We ran r2SCAN+rVV10 on the reaction Si-C + HF → Si-F + H-C of one molecule with one Si-C bond in hydrogenated amorphous silicon carbon nitride (SiCN:H) with 39 at.% H (model composition Si36N22C28H54) (at one 1.89 Å bond picked as typical, with the attacked Si bonded to 3 N and 1 C, and the leaving C to 2 H and 2 Si at angles of 107°, 110° and 115° to the bond) (remark: not checked against measurements; the glass is a bond-switching model) and found that its energy of the molecule beside the bond before it reacts (relative to the free gas and the empty glass) is -0.41 eV.

We ran r2SCAN on HSE06 geometries on an Au interstitial (Au_{i}) in quartz (SiO2) (No. 154) (charge +2, spin 1/2, about C2 symmetry, nucleus: Au with 2 O at 2.04 Å, part of the defect and with the most spin) and found that its net spin on the atom (in its Voronoi cell) is 0.545 electrons.

We ran scalar-relativistic CCSD(T) on a neutral Cl atom interacting with a neutral Ca atom in vacuum (lowest electronic state found, head-on collision, by centre-of-mass energy) (remark: not checked against measurements) and found that its distance of closest approach (at 1 eV) is 1.791 Å, its distance of closest approach (at 3 eV) is 1.714 Å, its distance of closest approach (at 10 eV) is 1.539 Å, its distance of closest approach (at 30 eV) is 1.282 Å, its distance of closest approach (at 100 eV) is 0.964 Å and its distance of closest approach (at 300 eV) is 0.714 Å.

When the reaction cyclo[CH2CHCHCHCH2CHCHCH]* → cyclo[CCHCH2CHCHCHCH2CH]* + H* on Rh(111) is calculated with optB88-vdW//rev-vdW-DF2 (remark: not checked against measurements), the reaction energy (each species adsorbed separately) is 0.13 eV.

When W substituting for Si (W_{Si}) in ZrSi2 (No. 63) (the 4c Si site whose nearest neighbor is Si at 2.60 Å) is calculated with r²SCAN, the relaxation volume (216-site supercell) is 5.8 Å³, the distance from the defect atom to the nearest Si atom is 2.59 Å, the displacement of the W defect atom from the center of its site is 0.29 Å and the Bader charge of the W defect atom is -0.13 e.

We ran LAK on r2SCAN geometries on a Ga atom (bonded to 4 O at 1.82 to 1.89 Å) in amorphous InGaZnO4 (defect-free, quenched sample 4) (remark: such values missed their lab check; a learned potential made the glass) and found that its quadrupole coupling C_Q of ⁷¹Ga is -12.4 MHz.

We ran PBEsol on the band of the symmetric Si-H stretch of SiH3 bonded to Ge (one mode per cell) at the reacting site before the step SiH3* → SiH* + H2(g) (at two bonded surface atoms (Ge-SiH3 and Ge-H)) on Si(110) surface with all other sites capped by H (1.3 nm² cell) (remark: not checked against measurements; rough, from few k-points) and found that its infrared intensity (per cell, summed over both in-plane directions) is 1.0 km/mol.

We ran HSE06 on Ta on Hf's site in monoclinic HfO2 (P21/c) (charge -1, spin 1, about C1 symmetry, nucleus: O with 3 Hf at 2.12 to 2.24 Å and 1 Ta at 2.21 Å, 2.21 Å from the atom with the most spin) and found that its principal ¹⁷O hyperfine value (smallest in size) is 1.99 MHz, its principal ¹⁷O hyperfine value (middle in size) is -4.35 MHz, its principal ¹⁷O hyperfine value (largest in size) is 5.21 MHz and its core-polarization part of the isotropic ¹⁷O hyperfine coupling is 1.05 MHz.

We ran PBEsol on r2SCAN+rVV10 geometries on perovskite AgTaO3 (stress-free, space group R-3c, pseudocubic axes a ≤ b ≤ c) (remark: this method missed its lab check) and found that its optical permittivity along a is 6.85, its optical permittivity along b is 6.85 and its optical permittivity along c is 6.89.

When AlBrI_ads → AlBr_ads + I_ads on aluminum-terminated Al3Ti(110) is calculated with r2SCAN+rVV10//rev-vdW-DF2 (remark: this method puts whole depositions too far uphill), the reaction energy (each species adsorbed separately) is 0.27 eV.

We ran harmonic transition-state theory on r2SCAN+rVV10//rev-vdW-DF2 on AlH(CH3)Cl_ads → AlH(CH3)_ads + Cl_ads on aluminum-terminated RuAl(100) (remark: the same calculation in rev-vdW-DF2 missed its lab check on barriers) and found that its log10 of the forward rate constant in s⁻¹ (200 °C) is 5.0, its log10 of the forward rate constant in s⁻¹ (300 °C) is 6.4, its log10 of the forward rate constant in s⁻¹ (400 °C) is 7.4, its log10 of the backward rate constant in s⁻¹ (300 °C, per site at unit coverages) is 11.8 and its log10 of the reaction probability per collision from the gas (300 °C) is 0.0.

We ran PBEsol + Boltzmann transport on bcc W(100) with a flat, clean surface (primitive surface cell) (remark: the same calculation in r2SCAN missed its lab check; the bare face reconstructs in a wider cell) and found that its diffuseness 1 - p of electron scattering (share of drift momentum lost, 0 if specular) is 0.640, its added resistivity times thickness per surface of a thick film is 11.08 μΩ cm nm, its diffuseness 1 - p of electron scattering (share of drift momentum lost, 0 if specular) (before relaxation) is 0.573 and its added resistivity times thickness per surface of a thick film (if it were fully diffuse) is 17.31 μΩ cm nm.

When an O atom (bonded to 2 In and 1 Ga; 2.91 Å from the defect) at an O vacancy holding one H (charge +1; as H on metal; the missing O was bonded to 3 In and 1 Ga; nearest metals Ga at 1.9 Å, In at 2.2 Å, In at 2.5 Å, In at 2.8 Å and In at 3.2 Å) in indium gallium oxide (amorphous, 1 In per 1 Ga) is calculated with r²SCAN (remark: such values missed their lab check; a learned potential made the glass), the quadrupole coupling C_Q of ¹⁷O is 5.38 MHz and the field-gradient asymmetry η is 0.19.

We ran HSE06 on Co on Cd's site in zinc-blende CdS (F-43m) (remark: this method missed its lab check) and found that its only stable charge is 0.00 e.

We ran DD-RSH-CAM on Ag substituting for Ga (Ag_{Ga}) in wurtzite GaN and found that its distance from the Ag atom to its nearest neighbour, N (charge -2) is 2.22 Å and its displacement of the Ag atom from the lattice site (charge -2) is 0.12 Å.

When Ni at the Σ5 (310)[001] symmetric tilt boundary in body-centred cubic Mo (1.27 solute atoms per nm²) is calculated with RPBE (remark: the same calculation in r2SCAN missed its lab check), the segregation energy from its most stable site in bulk Mo (negative if bound) (most stable site) is -0.67 eV.

We ran LAK on r2SCAN geometries on an In atom (neighbours O at 2.10, 2.11, 2.27 and 2.31 Å; nearest metal Zn at 3.11 Å; 1.95 Å from the defect) with the most spin in its sphere at an O vacancy (charge +1; the missing O was bonded to 2 In and 2 Zn; nearest metals In at 2.0 Å, Zn at 2.0 Å, In at 2.5 Å, Zn at 2.6 Å and Zn at 3.5 Å) in a-In–Ga–Zn–O with cation ratio In:Ga:Zn = 1:1:2 (remark: not checked against measurements; a learned potential made the glass; the isotropic part lacks core polarization; this form is never the stable one in HSE06) and found that its isotropic ¹¹⁵In hyperfine coupling is 4797 MHz, its principal ¹¹⁵In hyperfine value (smallest in size) is 4679 MHz, its principal ¹¹⁵In hyperfine value (middle in size) is 4682 MHz and its principal ¹¹⁵In hyperfine value (largest in size) is 5031 MHz.

When OsZrGe (No. 189) (r2SCAN structure) is calculated with PBEsol + Boltzmann transport with a constant mean free path (remark: the same calculation in r2SCAN missed its lab check; a component's sign depends on the scattering that is assumed; so anisotropic that a polycrystal's value can lie far from the mean), the ordinary weak-field Hall coefficient at 295 K (negative if electron-like) (field along a) is -1.69 ×10⁻¹⁰ m³/C, the ordinary weak-field Hall coefficient at 295 K (negative if electron-like) (field along c) is -17.2 ×10⁻¹⁰ m³/C and the ordinary weak-field Hall coefficient at 295 K (negative if electron-like) (averaged over directions) is -6.85 ×10⁻¹⁰ m³/C.

We ran ωB97M-V//ωB97X-D3(BJ) on the gas-phase dissociation Si(allyl)Me3⁺ → SiMe3 + allyl⁺ (remark: not checked against measurements) and found that its dissociation energy at 0 K is 3.18 eV.

We ran ωB97M(2)//PBE0-D3(BJ) on the gas-phase reaction Ge(dmamp)2 + NH3 → Ge(NH2)(dmamp) + Hdmamp (dmamp: 1-dimethylamino-2-methyl-2-propoxo) (remark: not checked against measurements; the barrier from the reactants' complex may be much higher) and found that its activation enthalpy at 298 K (one step, from separated reactants) is 96.4 kJ/mol.

When the reaction F(g) → F(surface) on F/Al(111) with 14.5 F atoms nm⁻² adsorbed on the originally clean surface (0.83 nm² cell) is calculated with RPBE//r2SCAN+rVV10 (remark: r2SCAN+rVV10 missed its lab check; a rebuilt layer, which a real surface needn't reach), the mean reaction energy (from zero up to this coverage) is -5.13 eV.

When the reaction [Bi(NH3)4(H2O)4]³⁺ + NH3 ⇌ [Bi(NH3)5(H2O)2]³⁺ + 2 H2O in aqueous solution is calculated with PBE0-D3(BJ)/SMD//B3LYP-D4 with no outer waters (remark: the same calculation in ωB97M-V/SMD missed its lab check; the method's mean absolute error on like measurements is 8.8 log units), the log10 of the binding constant at 25 °C is 3.3.

When tungsten cluster (n = 6) on a monolayer MoSe2 support (unreacted with the surface) is calculated with r2SCAN+rVV10 (remark: this method missed its lab check), the energy of the heaped or upright form less the flat-lying form is -3.02 eV.

When the vapor-phase conversion of WF6 and SiCl4 into WClF5 and SiCl3F by exchange of ligands is calculated with transition-state theory with Eckart tunneling on PBE0-D3(BJ)//ωB97X-D3(BJ) (remark: not checked against measurements), the log10 of the rate constant in cm³ molecule⁻¹ s⁻¹ (100 °C, high-pressure limit) is -34.3, the log10 of the rate constant in cm³ molecule⁻¹ s⁻¹ (200 °C, high-pressure limit) is -30.1, the log10 of the rate constant in cm³ molecule⁻¹ s⁻¹ (300 °C, high-pressure limit) is -27.4 and the log10 of the rate constant in cm³ molecule⁻¹ s⁻¹ (400 °C, high-pressure limit) is -25.4.

When dissociative electron attachment to gas-phase MoF5Cl yielding Cl⁻ and MoF5 is calculated with B2GP-PLYP-D3(BJ)//ωB97X-D3(BJ) (remark: not checked against measurements), the thermochemical threshold energy at 0 K is -1.35 eV.

We ran DD-PBE0 on HSE06 geometries on the vacancy-vacancy pair (V_{C}–V_{Si}) in 3C-SiC (No. 216) (3C polytype, charge -1, spin 1/2, about Cs symmetry, nucleus: C with 4 Si at 1.88 to 1.91 Å, 2.94 Å from the atom with the most spin, mean of 2 alike) and found that its isotropic ¹³C hyperfine coupling a is 15.4 MHz, its axial ¹³C hyperfine coupling b (A∥ = a + 2b) is 3.68 MHz and its net spin on the atom (in its Voronoi cell) is 0.034 electrons.

When single Sb atom on freestanding 1H-phase WSe2 monolayer with two Se vacancies on opposite faces at nearest sites is calculated with r2SCAN+rVV10 (remark: this method missed its lab check), the binding energy (at its deepest site, against the free atom, positive if bound) is 2.75 eV, the energy relative to the free atom (at the transition state for passing through) is -0.18 eV, the energy relative to bulk Sb (at its deepest site) is 0.04 eV, the energy relative to bulk Sb (at the transition state for passing through) is 2.61 eV, the energy relative to an adatom on the pristine sheet (at its deepest site) is -2.50 eV and the energy relative to an adatom on the pristine sheet (at the transition state for passing through) is 0.07 eV.

We ran HSE06 ΔSCF on r2SCAN geometries on an O atom (neighbours Ga at 1.80 Å (which has 4 O), Ga at 1.87 Å (5 O), In at 2.19 Å (6 O); 2.49 Å from the defect) at an O vacancy (charge +2; the missing O was bonded to 2 In and 2 Ga; nearest metals In at 2.1 Å, Ga at 2.4 Å, Ga at 2.5 Å, In at 2.5 Å and Ga at 3.6 Å) in indium gallium oxide (amorphous, 1 In per 2 Ga) (remark: not checked against measurements; a learned potential made the glass; without the cell's charged background, about 0.2 eV higher per unit of positive charge) and found that its core-level O 1s binding-energy shift (relative to its element's mean in the defect-free film) is 0.27 eV.

We ran PW6B95-D3(BJ)//ωB97X-D3(BJ) on the formation of Si2H6 from SiH4 and SiH2 via gas-phase insertion and found that its reaction enthalpy at 298 K is -232.4 kJ/mol.

We ran r2SCAN + T-matrix and Boltzmann transport on W on Al's site in α-Al2O3 (R-3c) (charge +3, no free-carrier scattering, averaged over directions) (remark: this method missed its lab check on dopants that give free carriers; the defect's scattering is probably a little low) and found that its lattice thermal conductivity at 300 K (1e17 defects/cm³) is 39.5 W/(m K), its lattice thermal conductivity at 300 K (1e18 defects/cm³) is 39.0 W/(m K), its lattice thermal conductivity at 300 K (1e19 defects/cm³) is 35.6 W/(m K), its lattice thermal conductivity at 300 K (1e20 defects/cm³) is 23.5 W/(m K) and its lattice thermal conductivity at 300 K (1e21 defects/cm³) is 9.05 W/(m K).

We ran r²SCAN on Hf-substituted wurtzite AlN (cation-site fraction 18.8%) with compensating cation vacancies (cation-site fraction 6.25%) (stress-free, one quasi-random Al36Hf9N48 cell, single domain) (remark: not checked against measurements) and found that its piezoelectric constant e33 is 2.91 C/m², its piezoelectric constant e31 is -0.44 C/m², its piezoelectric constant e15 is -0.29 C/m² and its piezoelectric constant e31,f of a clamped film is -1.81 C/m².

When the gas-phase dissociative ionization e⁻ + SiH(NEt2) → Si(NEt2) + H⁺ + 2 e⁻ is calculated with B2GP-PLYP-D3(BJ)//ωB97X-D3(BJ) (remark: not checked against measurements), the thermochemical threshold energy at 0 K is 16.71 eV.